Simulation summary

TiTcPtAl (F-43m), neutral vacancy on the platinum sublattice (V_Pt), cell size N_atoms = 32
functional: hybrid DFT (HSE06)
theoretical widest band gap in the vicinity of the Fermi level: 0.482 eV
theoretical occupied-unoccupied gap: 0.000 eV

FePt4Ni4(100) surface (I4/mmm), film 7.8 angstroms in thickness
functional: mBEEF
electron work function: 4.83 eV

Sr2CoWO6 (I4/m), (100) surface, 5.5 Å film
functional: DFT (r2SCAN)
remark: not the ground state
max. atomic spin moment ms: 2.376 Bohr magnetons

SrZn(001) surface (Pnma), film 12.4 angstroms in thickness
functional: DFT (PBEsol)
surface energy: 0.58 J m-2

Si3C (R3), boron substitutional on carbon (B_C) (site 3 of 3), substituted fraction x = 1/12
functional: DFT (r2SCAN)
theoretical widest band gap in the vicinity of the Fermi level: 0.604 eV
theoretical occupied-unoccupied gap: 0.000 eV

Tl2ZrBr6, film with its surfaces parallel to the (001) planes, ~12 Å thick, indexed on the ordered crystal's axes, outermost Br replaced by Cl
functional: N12-SX
theoretical band gap: 3.72 eV

beta-Mn-type Mo3Al2C, vanadium substitutional on molybdenum, substituted fraction x = 1/12
functional: DFT (r2SCAN)
ΔE_sub: -0.74 eV

Fe3CoPt2Ni2 (Pmmm), aluminum substitutional on iron (Al_Fe) (next to 4 Fe, 4 Ni and 4 Pt), substituted fraction x = 1/12
functional: DFT (PBEsol)
ΔE_sub: -1.50 eV